Calculated properties

Within G0W0@ωB97X-D3(BJ)//ωB97X-D3(BJ), gaseous SnH3F (name: fluorotrihydridotin) (remark: not checked against measurements) is found to have an electron binding energy of occupied level 2, numbered downward from the highest with degenerate levels taken together of 14.3 eV, an electron binding energy of occupied level 3, numbered downward from the highest with degenerate levels taken together of 18.0 eV and an electron binding energy of occupied level 4, numbered downward from the highest with degenerate levels taken together of 34.9 eV.